HfZrNb2Si2 (space group I4mm), Al substituting for Si (next to 4 Hf, 4 Nb and 1 Zr), 1 in 10 by r²SCAN -> ΔE_sub 1.41 eV